We ran DFT-PBEsol on InGeAlTe3 (P3m1, trigonal) and found that its enthalpy of formation is -0.2 eV per atom.
We ran hybrid DFT (HSE06) on BeZnPb2P2As2 (P1) and found that its enthalpy of formation is -0.1 eV per atom.
When Cs2NiF5 (P4/mmm, tetragonal) is calculated with DFT (r2SCAN), the enthalpy of formation is -2.6 eV per atom.
We ran hybrid DFT (HSE06) on Sc6GaN7 (I4/mmm, tetragonal) and found that its enthalpy of formation is -1.8 eV per atom.
We ran mBEEF on HfRhNiZn (I-4m2, tetragonal) and found that its enthalpy of formation is -0.7 eV per atom.
We ran SevenNet-l3i5 (machine-learned potential) on TiTaMoRu (P4mm, tetragonal) and found that its enthalpy of formation is -0.5 eV per atom.
We ran DFT (LDA) on Hf8CoRhZn2 (I4/mmm) (remark: doubtful: it includes the strain energy of another functional's geometry) and found that its enthalpy of formation is -0.3 eV per atom.
We ran SevenNet-0 (machine-learned potential) on YSc2AlN4 (Pmmm, orthorhombic) and found that its enthalpy of formation is -1.6 eV per atom.